DFT results

SiO₂ (amorphous, 4.1 surface OH per nm²), C atom (in a molecule with no bond to the surface; bonded to 3 H and Si; one of 2 alike) of intact adsorbed SiMe2(NMe2)2, coverage 0.69 per nm² by r2SCAN+rVV10 (remark: one small patch, and a learned potential made the glass; the surface is metastable, as it has a lower form) -> bond distance R(C–H) 1.09 Å, bond distance R(C–Si) 1.86 Å, height along the surface normal, measured from the adsorbate-free slab's topmost heavy atom 2.4 Å